Simulation summary

| Crystal | System | Theory | Remark | Harmonic ν(O-H) [cm^-1] | O–H bond distance [Å] | Bader charge on H [e] |
|---|---|---|---|---|---|---|
| amorphous indium gallium zinc oxide (In:Ga:Zn = 3:2:1 in atomic ratio) with interstitial hydrogen | net charge -1, hydroxide with Ga–O = 1.96 and 2.09 Å, Zn–O = 2.07 Å, shortest noncovalent H···O distance 2.06 Å | r2SCAN | a learned potential made the glass; this method's wavenumbers just missed their lab check | 3493 | 0.980 | 0.62 |